DFT results

Q: What does r2SCAN give for Re6CoNi (P-6m2, #187)?
A: The ΔEf is 0.1 eV atom⁻¹.

Q: What does MACE-MPA-0 (machine-learned potential) give for Hf7Rh6 (R-3m)?
A: The lowest optical phonon frequency at Γ (imaginary shown as negative) is 41.84 1/cm.

Q: What does MACE-MPA-0 (machine-learned potential) give for Ca7Sb3O2 (I4/mmm)?
A: The volume per atom is 25 A^3/atom.

Task: estimate the HSE06 result for ordered Cs0.5Rb1.5Cd2OSe2 (P1, #1).
Answer: theoretical lowest direct bandgap 2.424 eV